First-principles data

## InAs, Te on the As site, 1 in every 16 substituted
DFT (PBE) results
energy of substitution: 0.32 eV